DFT results

[rev-vdW-DF2] SiBr3 adsorbed on Si-terminated ZrSi2(021) (axes c < a < b): nearest surface Zr distance from adsorbate Br = 3.13 angstrom, shortest Si(adsorbate)–Si(surface) bond length = 2.31 angstrom, longest Br–Si bond in the adsorbed species = 2.29 angstrom
[r2SCAN+rVV10] atomic Br adsorbed on hydroxylated monoclinic ZrO2(-111), with 4.5 bridging OH per nm², coverage 0.75 per nm²: minimum Br-Zr distance between adsorbate Br and surface Zr = 2.83 angstrom, d_min(H···Br) for O-H···Br hydrogen bonds donated by the surface = 2.50 angstrom